Simulation summary

otherwise H-covered Si(110), reaction Ga(C2H5)3(g) → Ga(C2H5)2* + C2H5* (dissociative adsorption) at two bonded surface atoms (bare Si and bare Si), 1.25 nm² cell / HSE06-D3(BJ)//r2SCAN+rVV10 with a ωB97M-V cluster correction (remark: not checked against measurements) / adsorption energy prior to reaction, negative for binding -0.92 eV / reaction energy with the separated reactants as the zero of energy, to the product -3.21 eV
α-cristobalite SiO2(101) terminated by 4.9 non-geminal single silanol groups per nm², reaction O-H* + HfI4 → O-HfI3* + HI (first ligand exchange), 1.63 nm² cell / HSE06-D3(BJ)//r2SCAN+rVV10 (remark: not checked against measurements) / adsorption energy prior to reaction, negative for binding -1.31 eV / reaction energy after desorption of the gaseous product, relative to the separated reactants -0.51 eV / energy change from the separated reactants to the separated products, at the energetically preferred site found -0.90 eV / reaction energy ΔE, separated reactants → adsorbed products (before desorption) -1.05 eV / desorption energy of the gaseous product 0.54 eV
otherwise H-terminated Si(001)-(2×1), reaction PH3(g) → PH2* + H* (dissociative adsorption; PH2 goes to the Si atom and H to the Ge atom) at the two atoms of one dimer (bare Si and bare Ge), 2.36 nm² cell / ωB97M-V//r2SCAN+rVV10 (remark: not checked against measurements) / adsorption energy prior to reaction, negative for binding -1.16 eV / reaction energy with the separated reactants as the zero of energy, to the product -2.20 eV
amorphous Si3N4 with 4.3 NH2 and 4.3 NH per nm², reaction N-H* + Hf(NMe2)4 → N-Hf(NMe2)3* + HNMe2 (first ligand exchange), 1.16 nm² cell / RPBE//r2SCAN+rVV10 (remark: not checked against measurements; a more strongly bound state lies off this path; one patch of a glass that a learned potential made) / adsorption energy prior to reaction, negative for binding 1.04 eV